Calculated properties

Crystal  Space group  Case  Theory  Remark  Result
silicon (Si)  -  substitutional In adjacent to the Si self-interstitial  r²SCAN  at or just beyond a band edge in HSE06  transition level ε(-/0) measured from the VBM 0.88 eV
BaCo₃O₆  C2/m  (001) surface, a half-occupied layer of Ba termination above 3 O  r²SCAN+U  -  filled surface-state level above E_v 0.14 eV; unoccupied surface-state position below the conduction band edge 0.33 eV; direction-averaged surface stress (tensile positive) -0.2 N/m
BiScCl₆  C2  -  HSE  -  calculated band gap of the monolayer 5.06 eV
epsilon-dititanium nitride  -  isolated Al impurity  r²SCAN  it replaces Ti  enthalpy of dissolution per solute atom at saturation 2.34 eV; relaxation volume ΔV_rel -1.8 Å³ per solute atom
Ba₂RhO₄  I4/mmm  (001) surface, O termination above Ba  r²SCAN  -  E_vac − E_F 2.60 eV
Eu2Co12P7  P-6  (10-10) surface, ending in CoP over Co  r²SCAN  -  E_vac − E_F 4.52 eV
La₁₁V₄O₂₆  P1̄  (010) surface, O termination above O and O  r²SCAN  -  direction-averaged surface stress (tensile positive) 0.7 N/m
chlorargyrite (silver(I) chloride)  -  (100) surface, AgCl termination above AgCl  r²SCAN  -  surface formation energy 0.21 J m⁻²
beta-antimony(III) oxide  -  Te-on-Sb substitution, in the growth that favours it most  r²SCAN with HSE06 band edges  -  E_f(q = +1, E_F = E_VBM) -0.72 eV; E_f(q = -1, E_F = E_VBM) 3.63 eV; E_f(q = -2, E_F = E_VBM) 5.78 eV; E_f(q = -3, E_F = E_VBM) 7.65 eV
SrY₂Si₃O₁₀  P1̄  neutral Sr vacancy, Sr-rich  r²SCAN  -  defect formation energy 11.06 eV
In₂(CN₂)₃  R3̄c  In on the N site  r²SCAN with HSE06 band edges  -  ZPL position for electron capture by a center of charge +4 1.94 eV; reorganisation energy λ for electron capture by a centre of charge +4 0.63 eV; average vibrational quantum for electron capture by a centre of charge +4 33 meV; lower bound to the Huang-Rhys S factor for electron capture at a centre in charge state +4 19.0; classical barrier for electron capture by multiphonon emission at a center of charge +4 0.69 eV; peak emission energy E_em for electron capture at charge +4 (if radiative) 1.31 eV
TmMoO4F  C2/m  -  r²SCAN  -  minimum molybdenum–oxygen bond distance d_min 1.74 angstrom; minimum thulium–fluorine bond distance d_min 2.14 angstrom